Calculated properties

r²SCAN+rVV10 gives a (10-1)-oriented surface of Cd2Ge2As3P (C2, no. 5) a surface energy σ of 0.87 J/m^2.